Computed values

r2SCAN gives HfSnN2 [P21/m] a volume of 17.1 Å³ per atom.

r2SCAN gives Ba4Au2Sc2HfO8 [I4/mmm] a volume of 17.5 Å³ per atom.

r2SCAN predicts that Sc4AlN3 [Pmmn] has a volume of 13.5 Å³ per atom.

HSE06 gives DyCu31O48 [R3] a volume of 9.5 Å³ per atom.

PBEsol gives Zr3Mo2Ga3B [P63/mcm] a volume of 15.9 Å³ per atom.

r2SCAN predicts that HfTaNb4Ge6Sb5Te [P4mm] has a volume of 19.5 Å³ per atom.

r2SCAN+rVV10 predicts that Pb2Sc7N6 [P63/mmc] (NSP calculation) has a volume of 14.1 Å³ per atom.

r2SCAN predicts that AgCu2TaTe2S2 [Cmm2] has a volume of 25.8 Å³ per atom.